| compound | system | theory | remark | result |
|---|---|---|---|---|
| polar orthorhombic HfO₂ (space group Pca2₁) | (011) film at +2% biaxial strain, lowest unconstrained path found for polarization reversal in 32 formula units | HSE06 on r2SCAN+rVV10 geometries | not checked against measurements | polarization switching barrier 33.9 meV per formula unit |
| polar orthorhombic (Pca21) ZrO2 with Y on 6.25% of the cation sites, Si on 3.12% of the cation sites and compensating vacancies on 1.56% of the O sites | stress-free, one quasi-random Zr29Y2SiO63 cell, uniform polarization reversal through the tetragonal structure | HSE06 on r2SCAN+rVV10 geometries | not checked against measurements | polarization switching barrier 40.2 meV per formula unit |
| Ca-doped polar orthorhombic Hf₀.₅Zr₀.₅O₂ (Pca2₁) with Ca on 3.12% of cation sites and charge-compensating vacancies on 1.56% of O sites | stress-free, one quasi-random Zr16Hf15CaO63 cell, uniform polarization reversal with oxygen crossing the cation planes, through Pbcm | PBEsol | not checked against measurements | polarization switching barrier 152.1 meV per formula unit; energy of the switched state referenced to the as-built state, dopants staying on the same sites 0.7 meV per formula unit; ½ΔP on switching, c-axis component 65.7 μC/cm² |
| indium-doped wurtzite AlN (16.7% of cation sites) | (0001) film at +2% biaxial strain, one quasi-random Al40In8N48 cell, lowest unconstrained path found for polarization reversal in 48 formula units | r2SCAN | not checked against measurements | polarization switching barrier 81.5 meV per formula unit |
| polar orthorhombic (Pca21) HfO2 with Gd on 3.12% of the cation sites, Sc on 3.12% of the cation sites and compensating vacancies on 1.56% of the O sites | stress-free, one quasi-random Hf30GdScO63 cell, uniform polarization reversal through the tetragonal structure | LDA | not checked against measurements | polarization switching barrier 58.8 meV per formula unit; energy of the switched state referenced to the as-built state, dopants staying on the same sites 10.3 meV per formula unit; ½ΔP on switching, c-axis component 52.5 μC/cm² |
| polar orthorhombic (Pca21) Hf0.5Zr0.5O2 with Ti on 6.25% of the cation sites | (111) film at -2% biaxial strain, one quasi-random Hf15Zr15Ti2O64 cell, uniform polarization reversal with oxygen crossing the cation planes, through Pbcm | LDA | not checked against measurements | polarization switching barrier 115.1 meV per formula unit; energy of the switched state referenced to the as-built state, dopants staying on the same sites -2.2 meV per formula unit; ½ΔP on switching, c-axis component 65.0 μC/cm² |
| polar orthorhombic (Pca21) ZrO2 with Ce on 6.25% of the cation sites | (001) film at 0% biaxial strain, one quasi-random Zr30Ce2O64 cell, lowest unconstrained path found for polarization reversal in 32 formula units | r2SCAN | not checked against measurements | polarization switching barrier 31.7 meV per formula unit |
| lanthanum-doped wurtzite AlN (16.7% of cation sites) with dopants only in alternate basal planes | stress-free, Al40La8N48 cell, uniform polarization reversal through the layered hexagonal structure | r2SCAN | not checked against measurements | polarization switching barrier 314.2 meV per formula unit; energy of the switched state referenced to the as-built state, dopants staying on the same sites 0.0 meV per formula unit; ½ΔP on switching, c-axis component 121.7 μC/cm² |
| Ni-doped polar orthorhombic HfO₂ (Pca2₁) with Ni on 9.38% of cation sites and charge-compensating vacancies on 4.69% of O sites | stress-free, one quasi-random Hf29Ni3O61 cell, uniform polarization reversal with oxygen crossing the cation planes, through Pbcm | r2SCAN+rVV10 | not checked against measurements | polarization switching barrier 166.6 meV per formula unit; energy of the switched state referenced to the as-built state, dopants staying on the same sites 44.4 meV per formula unit; ½ΔP on switching, c-axis component 71.3 μC/cm² |
| Dy-doped polar orthorhombic Hf₀.₅Zr₀.₅O₂ (Pca2₁) with Dy on 6.25% of cation sites and charge-compensating vacancies on 1.56% of O sites | stress-free, one quasi-random Hf15Zr15Dy2O63 cell, uniform polarization reversal through the tetragonal structure | HSE06 on r2SCAN+rVV10 geometries | not checked against measurements | polarization switching barrier 45.7 meV per formula unit |
| Gd-doped polar orthorhombic ZrO₂ (Pca2₁) with Gd on 6.25% of cation sites and charge-compensating vacancies on 1.56% of O sites | (001) film at +1% biaxial strain, one quasi-random Zr30Gd2O63 cell, uniform polarization reversal with the polar and spacer layers swapping roles | r2SCAN+rVV10 | not checked against measurements | polarization switching barrier 21.5 meV per formula unit; energy of the switched state referenced to the as-built state, dopants staying on the same sites 2.3 meV per formula unit; ½ΔP on switching, c-axis component 44.3 μC/cm² |
| polar orthorhombic (Pca21) Hf₀.₅Zr₀.₅O₂ with Sc on 3.12% of the cation sites and Ta on 3.12% of the cation sites | stress-free, one quasi-random Hf15Zr15ScTaO64 cell, uniform polarization reversal with oxygen crossing the cation planes, through Pbcm | r2SCAN+rVV10 | not checked against measurements | polarization switching barrier 148.4 meV per formula unit; energy of the switched state referenced to the as-built state, dopants staying on the same sites 0.3 meV per formula unit; ½ΔP on switching, c-axis component 67.6 μC/cm² |
| Ba-doped polar orthorhombic ZrO₂ (Pca2₁) with Ba on 9.38% of cation sites and charge-compensating vacancies on 4.69% of O sites | stress-free, one quasi-random Zr29Ba3O61 cell, lowest unconstrained path found for polarization reversal in 32 formula units | r2SCAN | not checked against measurements; the polar phase is strongly distorted; the saddle is unconfirmed | polarization switching barrier 22.6 meV per formula unit |
| polar orthorhombic (Pca21) HfO2 with La on 12.5% of the cation sites and W on 6.25% of the cation sites | stress-free, one quasi-random Hf26La4W2O64 cell, uniform polarization reversal with oxygen crossing the cation planes, through Pbcm | r2SCAN+rVV10 | not checked against measurements | polarization switching barrier 163.4 meV per formula unit; energy of the switched state referenced to the as-built state, dopants staying on the same sites -2.2 meV per formula unit; ½ΔP on switching, c-axis component 74.1 μC/cm² |
| wurtzite-phase AlN in which 2.08% vacancies on the cation sublattice are compensated by 2.08% vacancies on the nitrogen sublattice | stress-free, Al47N47 cell, uniform polarization reversal through the layered hexagonal structure | r2SCAN+rVV10 | not checked against measurements | polarization switching barrier 172.6 meV per formula unit; energy of the switched state referenced to the as-built state, dopants staying on the same sites -0.1 meV per formula unit |
| Y-doped polar orthorhombic ZrO₂ (Pca2₁) with Y on 6.25% of cation sites and charge-compensating vacancies on 1.56% of O sites | (001) film at 0% biaxial strain, one quasi-random Zr30Y2O63 cell, lowest unconstrained path found for polarization reversal in 32 formula units | LDA | not checked against measurements | polarization switching barrier 23.7 meV per formula unit |
| lanthanum-doped wurtzite Ga₀.₇₅Sc₀.₂₅N (8.33% of cation sites) | stress-free, one quasi-random Ga32Sc12La4N48 cell, uniform polarization reversal through the layered hexagonal structure | r2SCAN+rVV10 | not checked against measurements | polarization switching barrier 257.1 meV per formula unit; energy of the switched state referenced to the as-built state, dopants staying on the same sites 13.0 meV per formula unit; ½ΔP on switching, c-axis component 113.1 μC/cm² |
| wurtzite AlN with In on 33.3% of the cation sites | (0001) film at +3% biaxial strain, one quasi-random Al32In16N48 cell, lowest unconstrained path found for polarization reversal in 48 formula units | LDA | not checked against measurements | polarization switching barrier 82.6 meV per formula unit |
| Sc-doped polar orthorhombic Hf₀.₅Zr₀.₅O₂ (Pca2₁) with Sc on 6.25% of cation sites and charge-compensating vacancies on 1.56% of O sites | (001) film at -1% biaxial strain, one quasi-random Hf15Zr15Sc2O63 cell, uniform polarization reversal through the tetragonal structure | LDA | not checked against measurements | polarization switching barrier 41.3 meV per formula unit; energy of the switched state referenced to the as-built state, dopants staying on the same sites 5.9 meV per formula unit; ½ΔP on switching, c-axis component 55.0 μC/cm² |
| Mg-doped polar orthorhombic Hf₀.₅Zr₀.₅O₂ (Pca2₁) with Mg on 3.12% of cation sites and charge-compensating vacancies on 1.56% of O sites | (111) film at 0% biaxial strain, one quasi-random Zr16Hf15MgO63 cell, uniform polarization reversal through the tetragonal structure | r2SCAN+rVV10 | not checked against measurements | polarization switching barrier 49.0 meV per formula unit; energy of the switched state referenced to the as-built state, dopants staying on the same sites 10.6 meV per formula unit; ½ΔP on switching, c-axis component 49.5 μC/cm²; out-of-plane spontaneous polarization 28.9 μC/cm² |
| boron-doped wurtzite Al₀.₆₇Sc₀.₃₃N (16.7% of cation sites) | (0001) film at -1% biaxial strain, one quasi-random Al24Sc16B8N48 cell, uniform polarization reversal through the layered hexagonal structure | r2SCAN+rVV10 | not checked against measurements | polarization switching barrier 262.6 meV per formula unit; energy of the switched state referenced to the as-built state, dopants staying on the same sites 29.1 meV per formula unit |
| La-doped polar orthorhombic HfO₂ (Pca2₁) with La on 6.25% of cation sites and charge-compensating vacancies on 1.56% of O sites | stress-free, one quasi-random Hf30La2O63 cell, uniform polarization reversal with oxygen crossing the cation planes, through Pbcm | HSE06 on r2SCAN+rVV10 geometries | not checked against measurements | polarization switching barrier 179.6 meV per formula unit |
| Sr-doped polar orthorhombic HfO₂ (Pca2₁) with Sr on 3.12% of cation sites and charge-compensating vacancies on 1.56% of O sites | (111) film at -2% biaxial strain, one quasi-random Hf31SrO63 cell, lowest unconstrained path found for polarization reversal in 32 formula units | LDA | not checked against measurements | polarization switching barrier 28.9 meV per formula unit |
| lanthanum-doped wurtzite AlN (8.33% of cation sites) with dopants only in alternate basal planes | stress-free, Al44La4N48 cell, uniform polarization reversal through the layered hexagonal structure | LDA | not checked against measurements | polarization switching barrier 277.3 meV per formula unit; energy of the switched state referenced to the as-built state, dopants staying on the same sites 0.0 meV per formula unit; ½ΔP on switching, c-axis component 129.5 μC/cm² |